First-principles data

calcite-type magnesium carbonate
functional: r2SCAN meta-GGA
r2SCAN Eg w/o SOC: 5.82 eV

KAgPuBr5 [C2/c]
functional: r2SCAN+rVV10
effective mass of electrons along the crystallographic c axis: 6.3 m_0

LaIrCuZn [R3m]
functional: r2SCAN meta-GGA
formation energy: -0.4 eV atom⁻¹

LaScMgGa [F-43m]
functional: r2SCAN meta-GGA
Fermi-level DOS projected onto La 5d orbitals (per eV per La atom): 0.88
Fermi-level DOS projected onto La 4f orbitals (per eV per La atom): 0.12
Fermi-level DOS projected onto Sc 3d orbitals (per eV per Sc atom): 1.30
Fermi-level DOS projected onto Ga 4s orbitals (per eV per Ga atom): 0.026
Fermi-level DOS projected onto Ga 4p orbitals (per eV per Ga atom): 0.093

Sr2PtAu3Ga4 [P-4m2, tetragonal]
functional: r2SCAN meta-GGA
g(EF): 0.45 per eV per atom

CdInF3 [C2/m, monoclinic]
functional: r2SCAN+rVV10
CB effective mass mn* within the layers: 0.58 m_0
n-type DOS effective mass: 0.88 m_0
Nc at room temperature: 2.1e+19 cm^-3
splitting between the lowest and second-lowest conduction bands: 1.27 eV
mh: 0.82 m_0
hole eff. mass (in-plane): 0.57 m_0

CaFe3F9 [P21/m, monoclinic]
functional: r2SCAN+U
stiffness coefficient c46: 2.3 GPa

Cs3CdBr5 [I4/mcm]
functional: r2SCAN+rVV10
n(Cs 5p) per atom summed over filled states: 6.0
centroid of the occupied Cs 5p PDOS (E_VBM = 0): -6.79 eV
n(Cd 4d) per atom summed over filled states: 10
centroid of the occupied Cd 4d PDOS (E_VBM = 0): -7.46 eV
n(Br 4p) per atom summed over filled states: 5.7
centroid of the occupied Br 4p PDOS (E_VBM = 0): -1.22 eV